ωB97X-D3(BJ) predicts that the gas-phase abstraction reaction of NbF5 with CH3 to give NbF4 and CH3F has a partial atomic charge (Hirshfeld) on Nb in product 1 of 1.03 e, a distance between the newly bonded C and F atoms in the second product of 1.39 Å, a Mayer bond index for the C-F bond formed in the second product of 0.86 and a q(C) (Hirshfeld, second product) of -0.01 e.
ωB97X-D3(BJ) gives the gas-phase abstraction reaction of NbCl5 with CH3 to give NbCl4 and CH3Cl a partial atomic charge (Hirshfeld) on Nb in product 1 of 0.67 e, a distance between the newly bonded C and Cl atoms in the second product of 1.77 Å, a Mayer bond index for the C-Cl bond formed in the second product of 0.97 and a q(C) (Hirshfeld, second product) of -0.08 e.
ωB97X-D3(BJ) predicts that the gas-phase abstraction NbBr5 + SiH3 → NbBr4 + SiH3Br has a partial atomic charge (Hirshfeld) on Nb in product 1 of 0.55 e, a distance between the newly bonded Si and Br atoms in the second product of 2.21 Å, a Mayer bond index for the Si-Br bond formed in the second product of 1.13 and a q(Si) (Hirshfeld, second product) of 0.31 e.
ωB97X-D3(BJ) gives the gas-phase abstraction reaction of NbBr5 with SiCl3 to give NbBr4 and SiBrCl3 a partial atomic charge (Hirshfeld) on Nb in product 1 of 0.55 e, a distance between the newly bonded Si and Br atoms in the second product of 2.18 Å, a Mayer bond index for the Si-Br bond formed in the second product of 1.25 and a q(Si) (Hirshfeld, second product) of 0.32 e.